At the r2SCAN meta-GGA level, rhombohedral GeSi₃C₃Sn(11-20) surface [No. 160] (film thickness 8.4 Å) shows an E_vac − E_VBM of 4.59 eV.